Computed values

DFT (LDA) gives the point defect Se_Te in MoCu3Te4 (P-43m, No. 215) (substituted fraction x = 1/16) (remark: doubtful: it includes the strain energy of another functional's geometry) a substitutional energy of -0.40 eV.